Relaxed structures from a DFT study of Ga on W's site at the 1/2⟨111⟩ edge dislocation in W (Im-3m)

They can include metastable forms and reference structures, such as a clean host or a free molecule. Learned potentials proposed many of the starting structures, and made any amorphous part.

The defect in the dipole's cell (GaW608), relaxed in PBEsol with the first 428 atoms held:
609
Lattice="39.8148 0 0 0.4843 31.2347 -2.5757 0 0 7.7272" pbc="T T T"
W 0.711 15.689 -1.291
W 3.355 15.82 -1.294
W 6.01 15.929 -1.294
W 14.012 15.882 -1.284
W 8.679 15.984 -1.291
W 11.351 15.967 -1.287
W 27.293 19.743 -1.307
W 29.903 19.706 -1.28
W 32.508 19.807 -1.268
W 24.691 19.888 -1.308
W 22.074 20.048 -1.298
W 35.114 19.969 -1.275
W 37.748 20.111 -1.284
W 0.592 20.234 -1.29
W 19.429 20.182 -1.291
W 3.272 20.339 -1.292
W 16.762 20.297 -1.286
W 5.967 20.417 -1.292
W 11.377 20.444 -1.288
W 14.076 20.389 -1.286
W 8.672 20.455 -1.29
W 28.317 24.322 -1.302
W 25.301 24.433 -1.316
W 34.634 24.493 -1.264
W 22.467 24.559 -1.307
W 37.432 24.606 -1.277
W 0.388 24.712 -1.285
W 19.688 24.675 -1.297
W 3.152 24.807 -1.289
W 16.925 24.777 -1.291
W 5.909 24.88 -1.291
W 8.663 24.918 -1.29
W 11.415 24.911 -1.289
W 14.168 24.861 -1.289
W 28.538 28.661 -1.29
W 31.413 28.692 -1.287
W 25.661 28.755 -1.287
W 34.294 28.822 -1.287
W 22.781 28.905 -1.29
W 19.92 29.047 -1.291
W 37.164 28.962 -1.287
W 40.011 29.091 -1.287
W 3.028 29.21 -1.289
W 17.08 29.177 -1.29
W 5.849 29.31 -1.29
W 14.257 29.289 -1.29
W 8.653 29.368 -1.291
W 11.45 29.361 -1.29
W 31.744 24.36 -1.244
W 5.374 9.097 -0.057
W 7.901 9.272 -0.063
W 26.541 22.045 -0.076
W 0.574 0.068 -0.001
W 17.627 0.074 -0.002
W 3.426 0.197 -0.001
W 14.772 0.211 -0.003
W 6.273 0.311 -0.003
W 11.928 0.324 0
W 9.102 0.365 -0.002
W 34.573 4.195 0
W 37.372 4.295 -0.003
W 0.37 4.408 -0.006
W 3.21 4.536 -0.01
W 6.105 4.687 -0.01
W 12.079 4.715 -0.001
W 9.093 4.819 0
W 37.193 8.722 -0.002
W 39.901 8.827 -0.008
W 2.76 8.949 -0.023
W 10.375 9.293 0.041
W 37.052 13.234 0.002
W 39.701 13.363 0
W 2.523 13.502 -0.004
W 5.157 13.643 -0.005
W 7.801 13.742 -0.004
W 13.098 13.666 0.002
W 10.452 13.753 0
W 31.679 17.526 0.002
W 34.318 17.644 0.003
W 36.952 17.787 0.001
W 18.472 17.949 0.001
W 39.592 17.923 -0.003
W 2.43 18.047 -0.005
W 5.097 18.148 -0.005
W 15.82 18.071 0.002
W 7.779 18.21 -0.003
W 10.468 18.217 0
W 13.151 18.166 0.002
W 29.042 21.943 -0.008
W 23.981 22.227 -0.038
W 34.084 22.199 0.041
W 36.724 22.337 0.015
W 21.334 22.366 -0.014
W 18.644 22.481 -0.005
W 39.41 22.452 0.003
W 2.308 22.552 -0.002
W 5.031 22.632 -0.004
W 15.933 22.578 -0.001
W 7.758 22.681 -0.003
W 10.486 22.687 -0.001
W 13.212 22.651 0
W 27.516 26.477 0.012
W 30.499 26.459 -0.01
W 24.566 26.638 -0.007
W 33.462 26.607 0.008
W 21.699 26.785 -0.009
W 36.336 26.751 0.008
W 18.875 26.91 -0.005
W 39.164 26.873 0.003
W 2.158 26.983 0
W 16.072 27.02 -0.002
W 4.952 27.076 -0.002
W 7.733 27.134 -0.003
W 10.508 27.145 -0.002
W 13.285 27.104 -0.001
W 33.269 30.965 0
W 36.119 31.087 -0.002
W 38.972 31.217 -0.001
W 12.895 9.13 0.063
W 31.534 22.019 0.076
W 7.845 6.914 1.249
W 33.685 1.962 1.288
W 36.509 2.071 1.286
W 39.346 2.193 1.285
W 2.385 2.325 1.284
W 13.895 2.44 1.286
W 5.261 2.468 1.286
W 8.141 2.579 1.282
W 11.014 2.568 1.288
W 36.365 6.465 1.286
W 39.13 6.564 1.281
W 2.091 6.674 1.271
W 4.908 6.789 1.259
W 11.331 6.902 1.325
W 36.219 10.936 1.29
W 38.894 11.047 1.287
W 1.731 11.175 1.279
W 4.355 11.326 1.27
W 6.958 11.479 1.267
W 9.565 11.543 1.288
W 12.173 11.461 1.306
W 33.473 15.345 1.292
W 36.124 15.464 1.291
W 38.766 15.598 1.287
W 1.592 15.734 1.284
W 14.896 15.844 1.292
W 4.239 15.86 1.281
W 12.24 15.945 1.29
W 6.899 15.955 1.283
W 9.57 15.986 1.287
W 28.16 19.714 1.275
W 30.771 19.728 1.302
W 25.556 19.831 1.266
W 33.374 19.86 1.307
W 22.949 19.998 1.275
W 35.988 20.02 1.298
W 20.313 20.139 1.283
W 38.631 20.154 1.289
W 1.483 20.271 1.284
W 17.653 20.261 1.288
W 4.169 20.369 1.283
W 6.868 20.435 1.285
W 12.278 20.431 1.289
W 14.973 20.361 1.29
W 9.574 20.457 1.287
W 29.625 24.324 1.299
W 26.275 24.381 1.25
W 32.724 24.407 1.321
W 23.402 24.52 1.266
W 35.573 24.531 1.308
W 20.612 24.637 1.277
W 38.357 24.643 1.295
W 1.309 24.746 1.289
W 17.845 24.745 1.283
W 4.072 24.835 1.286
W 15.086 24.836 1.286
W 6.828 24.898 1.285
W 9.58 24.921 1.286
W 12.332 24.899 1.287
W 26.622 28.713 1.289
W 29.496 28.659 1.29
W 32.372 28.73 1.287
W 23.739 28.855 1.287
W 35.253 28.87 1.289
W 20.871 29.001 1.285
W 38.115 29.006 1.289
W 1.141 29.131 1.288
W 18.025 29.135 1.285
W 3.97 29.246 1.286
W 6.786 29.336 1.285
W 12.383 29.343 1.285
W 15.196 29.255 1.286
W 9.586 29.374 1.285
W 3.644 8.994 2.544
W 6.228 9.16 2.504
W 8.746 9.3 2.54
W 27.375 21.99 2.507
W 24.843 22.174 2.525
W 1.525 0.112 2.575
W 4.377 0.238 2.574
W 15.724 0.166 2.573
W 7.218 0.338 2.571
W 12.874 0.291 2.574
W 10.042 0.362 2.574
W 35.505 4.226 2.575
W 38.308 4.331 2.572
W 1.313 4.449 2.568
W 4.167 4.583 2.566
W 7.089 4.737 2.574
W 13.058 4.661 2.581
W 10.076 4.81 2.566
W 38.098 8.755 2.572
W 0.982 8.865 2.564
W 11.222 9.255 2.642
W 35.28 13.158 2.579
W 37.936 13.276 2.577
W 0.766 13.408 2.574
W 3.401 13.55 2.571
W 13.976 13.623 2.578
W 6.037 13.683 2.571
W 11.336 13.732 2.577
W 8.685 13.758 2.573
W 32.56 17.559 2.578
W 35.196 17.692 2.578
W 37.831 17.834 2.575
W 0.66 17.966 2.572
W 16.705 18.033 2.577
W 3.317 18.084 2.57
W 14.043 18.138 2.578
W 5.99 18.174 2.571
W 8.675 18.219 2.573
W 11.364 18.205 2.576
W 29.852 21.943 2.608
W 32.369 22.081 2.645
W 34.953 22.248 2.605
W 22.222 22.323 2.556
W 19.544 22.444 2.569
W 37.614 22.377 2.585
W 0.498 22.487 2.577
W 16.838 22.548 2.574
W 3.215 22.581 2.572
W 14.12 22.63 2.576
W 5.939 22.653 2.572
W 8.667 22.688 2.573
W 11.395 22.68 2.575
W 28.518 26.434 2.583
W 31.505 26.505 2.575
W 25.536 26.583 2.568
W 22.649 26.739 2.566
W 34.427 26.659 2.583
W 37.282 26.793 2.581
W 19.814 26.871 2.57
W 40.102 26.911 2.577
W 3.09 27.016 2.574
W 17.005 26.986 2.572
W 5.88 27.1 2.573
W 8.658 27.144 2.573
W 11.433 27.137 2.574
W 14.212 27.08 2.574
W 31.377 30.904 2.578
W 34.218 31.004 2.575
W 37.07 31.13 2.574
W 3.022 6.712 3.841
W 5.87 6.835 3.829
W 5.223 11.382 3.842
W 7.826 11.514 3.846
W 26.424 19.783 3.842
W 23.821 19.945 3.847
W 27.263 24.342 3.824
W 24.346 24.479 3.839
W 21.538 24.598 3.849
W 34.625 1.996 3.863
W 37.454 2.111 3.861
W 0.48 2.236 3.86
W 3.342 2.372 3.86
W 14.856 2.39 3.862
W 6.223 2.512 3.862
W 11.973 2.532 3.86
W 9.099 2.584 3.859
W 37.286 6.497 3.86
W 0.238 6.599 3.854
W 8.96 6.919 3.85
W 12.319 6.864 3.899
W 37.113 10.971 3.865
W 39.78 11.088 3.86
W 2.609 11.222 3.852
W 13.041 11.413 3.883
W 10.437 11.53 3.874
W 34.358 15.382 3.868
W 37.005 15.508 3.865
W 39.646 15.643 3.862
W 2.473 15.778 3.858
W 15.778 15.802 3.867
W 5.124 15.897 3.857
W 13.127 15.916 3.867
W 7.788 15.974 3.86
W 10.46 15.981 3.864
W 29.031 19.7 3.86
W 31.639 19.763 3.882
W 34.242 19.916 3.879
W 21.195 20.095 3.856
W 36.866 20.067 3.87
W 18.542 20.222 3.863
W 39.518 20.195 3.863
W 2.377 20.306 3.859
W 15.868 20.331 3.865
W 5.068 20.395 3.859
W 7.77 20.447 3.861
W 13.178 20.412 3.865
W 10.476 20.453 3.863
W 30.748 24.329 3.899
W 33.686 24.453 3.89
W 36.505 24.568 3.879
W 18.767 24.71 3.857
W 39.28 24.678 3.868
W 2.231 24.778 3.863
W 16.005 24.808 3.861
W 4.99 24.859 3.861
W 7.746 24.911 3.861
W 10.498 24.919 3.862
W 13.25 24.882 3.862
W 27.58 28.676 3.862
W 30.454 28.664 3.868
W 24.7 28.804 3.863
W 33.333 28.774 3.864
W 36.209 28.917 3.865
W 21.824 28.954 3.861
W 39.063 29.049 3.864
W 18.971 29.092 3.86
W 2.086 29.171 3.863
W 16.137 29.217 3.861
W 4.91 29.28 3.861
W 13.319 29.319 3.861
W 7.72 29.356 3.861
W 10.518 29.371 3.861
W 16.676 0.12 5.149
W 5.325 0.277 5.149
W 13.822 0.253 5.149
W 8.161 0.356 5.148
W 36.438 4.259 5.149
W 39.246 4.369 5.146
W 2.259 4.491 5.142
W 5.133 4.634 5.141
W 11.078 4.768 5.137
W 39.001 8.79 5.146
W 1.873 8.905 5.135
W 4.513 9.043 5.108
W 7.064 9.223 5.073
W 1.645 13.455 5.149
W 4.278 13.598 5.146
W 6.918 13.717 5.147
W 38.711 17.879 5.149
W 1.544 18.008 5.147
W 4.206 18.118 5.146
W 6.884 18.195 5.147
W 28.222 21.951 5.107
W 25.703 22.115 5.086
W 23.107 22.277 5.124
W 20.442 22.406 5.141
W 17.742 22.515 5.148
W 4.122 22.608 5.147
W 6.848 22.669 5.148
W 29.501 26.424 5.149
W 23.604 26.691 5.143
W 20.755 26.829 5.144
W 17.939 26.949 5.147
W 6.806 27.119 5.148
W 9.583 27.148 5.149
W 15.141 27.052 5.149
W 39.438 0.025 5.15
W 2.475 0.155 5.151
W 10.984 0.347 5.151
W 14.028 4.606 5.156
W 8.095 4.783 5.159
W 36.287 8.69 5.151
W 12.057 9.2 5.225
W 9.556 9.3 5.156
W 36.167 13.195 5.154
W 38.819 13.319 5.152
W 12.218 13.703 5.154
W 9.568 13.762 5.15
W 33.439 17.599 5.154
W 36.074 17.739 5.153
W 17.589 17.992 5.153
W 14.932 18.106 5.154
W 9.572 18.221 5.15
W 12.259 18.189 5.153
W 30.696 21.97 5.212
W 33.223 22.145 5.207
W 35.836 22.293 5.172
W 38.511 22.415 5.157
W 1.403 22.52 5.151
W 15.027 22.606 5.151
W 9.577 22.69 5.15
W 12.304 22.668 5.151
W 26.515 26.529 5.15
W 32.489 26.555 5.159
W 35.384 26.706 5.16
W 38.225 26.834 5.155
W 1.223 26.947 5.152
W 4.022 27.047 5.15
W 12.358 27.123 5.15
W 32.322 30.931 5.152
W 35.168 31.045 5.15
W 38.021 31.173 5.15
W 35.567 2.032 6.438
W 38.399 2.151 6.436
W 1.431 2.28 6.436
W 4.301 2.42 6.437
W 12.933 2.49 6.436
W 7.182 2.55 6.436
W 10.057 2.582 6.439
W 35.444 6.435 6.438
W 38.208 6.53 6.435
W 1.163 6.636 6.426
W 3.961 6.749 6.413
W 6.849 6.882 6.393
W 35.324 10.903 6.442
W 38.005 11.008 6.439
W 0.849 11.131 6.433
W 3.483 11.273 6.424
W 6.089 11.435 6.417
W 8.694 11.537 6.429
W 35.241 15.422 6.443
W 37.886 15.553 6.44
W 13.293 6.811 6.466
W 10.273 6.922 6.451
W 11.304 11.501 6.455
W 19.298 15.621 -1.288
W 16.659 15.758 -1.285
W 26.236 4.123 0.001
W 29.01 4.097 0.001
W 31.788 4.124 0.001
W 23.452 4.191 -0.002
W 20.667 4.302 0.004
W 17.841 4.415 0.005
W 14.992 4.554 0.006
W 23.559 8.639 -0.02
W 26.275 8.576 0.021
W 29.018 8.553 -0.004
W 31.745 8.574 0.004
W 34.474 8.634 0.001
W 20.861 8.729 -0.007
W 18.158 8.838 0.009
W 15.491 8.967 0.025
W 29.021 13.02 0
W 31.711 13.047 0.002
W 23.661 13.139 -0.008
W 26.336 13.052 -0.004
W 34.39 13.124 0.003
W 21.013 13.245 -0.002
W 18.365 13.384 -0.002
W 15.732 13.527 0.003
W 26.379 17.539 -0.005
W 29.029 17.482 -0.001
W 23.743 17.667 -0.005
W 21.111 17.812 -0.002
W 27.611 30.897 -0.001
W 30.434 30.887 0.002
W 24.773 30.991 0.001
W 21.92 31.124 0.001
W 25.276 1.928 1.288
W 28.076 1.874 1.287
W 30.875 1.887 1.287
W 22.458 2.027 1.29
W 19.624 2.154 1.29
W 16.771 2.291 1.288
W 25.356 6.341 1.276
W 28.098 6.326 1.287
W 30.848 6.334 1.289
W 33.605 6.383 1.288
W 19.829 6.531 1.29
W 22.61 6.457 1.301
W 17.062 6.648 1.302
W 14.249 6.764 1.31
W 28.118 10.788 1.285
W 30.823 10.794 1.289
W 33.528 10.848 1.29
W 22.741 10.895 1.293
W 25.424 10.851 1.271
W 20.054 11.025 1.284
W 17.403 11.147 1.294
W 14.776 11.3 1.301
W 25.469 15.325 1.282
W 28.134 15.259 1.284
W 30.808 15.268 1.288
W 22.818 15.442 1.283
W 20.177 15.575 1.287
W 17.539 15.713 1.29
W 18.581 0.029 2.574
W 27.165 4.104 2.579
W 29.935 4.1 2.577
W 32.714 4.143 2.577
W 24.384 4.162 2.576
W 21.59 4.258 2.575
W 18.785 4.375 2.58
W 15.947 4.505 2.583
Ga 24.48 8.611 2.576
W 27.226 8.563 2.578
W 29.925 8.555 2.579
W 32.658 8.59 2.577
W 21.735 8.697 2.572
W 35.379 8.661 2.577
W 19.056 8.799 2.578
W 16.373 8.921 2.594
W 13.755 9.071 2.624
W 27.232 13.039 2.575
W 29.919 13.022 2.576
W 24.553 13.107 2.57
W 32.605 13.068 2.578
W 21.889 13.215 2.569
W 19.245 13.338 2.573
W 16.609 13.478 2.577
W 27.261 17.51 2.572
W 29.911 17.483 2.576
W 24.62 17.62 2.571
W 21.989 17.764 2.573
W 19.353 17.904 2.576
W 28.553 30.882 2.577
W 25.72 30.952 2.575
W 22.871 31.078 2.578
W 20.015 31.216 2.575
W 26.3 10.792 3.849
W 26.212 1.901 3.864
W 29.01 1.87 3.864
W 31.809 1.907 3.863
W 23.4 1.992 3.865
W 20.573 2.112 3.867
W 17.725 2.244 3.865
W 29.017 6.319 3.867
W 31.766 6.347 3.864
W 23.503 6.388 3.879
W 26.249 6.363 3.854
W 34.524 6.407 3.864
W 20.752 6.502 3.868
W 17.988 6.608 3.873
W 15.193 6.724 3.884
W 29.021 10.789 3.865
W 31.725 10.806 3.864
W 23.615 10.903 3.87
W 34.426 10.874 3.867
W 20.944 10.982 3.862
W 18.286 11.103 3.865
W 15.648 11.246 3.875
W 26.357 15.298 3.858
W 29.027 15.255 3.861
W 31.697 15.287 3.866
W 23.701 15.398 3.858
W 21.059 15.528 3.862
W 18.419 15.667 3.865
W 22.68 8.666 5.128
W 28.12 13.019 5.148
W 22.778 13.17 5.146
W 20.126 13.292 5.148
W 28.144 17.489 5.149
W 25.498 17.578 5.147
W 22.866 17.715 5.148
W 26.667 30.92 5.149
W 25.315 4.139 5.155
W 28.08 4.105 5.15
W 30.862 4.108 5.153
W 22.525 4.227 5.153
W 33.642 4.167 5.152
W 19.724 4.335 5.155
W 16.898 4.46 5.158
W 25.395 8.591 5.169
W 28.104 8.555 5.16
W 30.835 8.562 5.152
W 33.564 8.61 5.154
W 19.953 8.763 5.158
W 17.266 8.878 5.161
W 14.616 9.017 5.189
W 30.816 13.032 5.153
W 25.447 13.078 5.15
W 33.498 13.093 5.154
W 17.487 13.43 5.151
W 14.855 13.576 5.155
W 30.796 17.5 5.153
W 20.232 17.86 5.151
W 29.494 30.877 5.152
W 23.824 31.033 5.154
W 20.968 31.171 5.152
W 27.146 1.881 6.439
W 29.941 1.876 6.439
W 32.746 1.932 6.44
W 24.338 1.959 6.44
W 21.514 2.066 6.442
W 18.677 2.198 6.442
W 15.814 2.339 6.439
W 27.185 6.331 6.438
W 29.931 6.325 6.44
W 24.429 6.382 6.441
W 32.685 6.363 6.441
W 21.669 6.466 6.444
W 18.91 6.57 6.447
W 27.22 10.799 6.435
W 29.922 10.787 6.439
W 32.627 10.825 6.442
W 21.832 10.949 6.437
W 24.519 10.856 6.435
W 19.169 11.061 6.44
W 16.524 11.195 6.447
W 27.247 15.277 6.434
W 29.916 15.257 6.439
W 32.586 15.313 6.443
W 24.584 15.358 6.433
W 21.936 15.486 6.435
W 16.13 6.686 6.456
W 13.907 11.356 6.457
